atomic Co adsorbed on Al/Co-terminated CoAl(110) precovered with 2.2 I per nm², slab cell with a surface area of 0.91 nm²
functional: r2SCAN+rVV10//rev-vdW-DF2
remark: the same calculation in rev-vdW-DF2 missed its lab check on clean surfaces; the energy of spin polarization is rev-vdW-DF2's; the program warned about an electronic state; the slab's lower magnetic state isn't used
adsorption energy difference from the bare surface (positive if weaker): 0.04 eV

tetragonal HfSiO₄ (hafnium silicate) in I4₁/amd, tetragonal, silicon–fluorine complex (Si_Hf–F_O), most stable geometry for each charge state
functional: HSE06
remark: the supercell may bias an open shell's anisotropy; it may have changed its form; not checked against measurements
Fermi level above E_V at which the stable charge state changes between 0 and -1, with -2% biaxial strain in the (001) plane: 5.479 eV

SiBr₃OCH₃ + CH₃OH → SiBr₂(OCH₃)₂ + HBr (gas-phase protonolysis)
functional: r2SCAN-D4//ωB97X-D3(BJ)
remark: the same calculation in ωB97M-V missed its lab check on activation energies
enthalpy of the singlet transition state relative to the separated reactants at 298 K: 44.5 kJ/mol

cleavage of Si-O in Si(CH₂CH₂CF₃)(OH)₂-OSiH₃ by the HF/H₃O⁺ pair in water, Si(CH₂CH₂CF₃)(OH)₂-OSiH₃ being a cluster model of either a low-k film or a silane monolayer, associative route in 1 M pre-associated etchant with 3 extra explicit solvent waters, an alternative to the lowest-lying route located
functional: PBE0-D3(BJ)/SMD//B3LYP-D4
remark: this method missed its lab check
activation free energy at 25 °C (largest rise from the reactants or any earlier minimum): 75.1 kJ/mol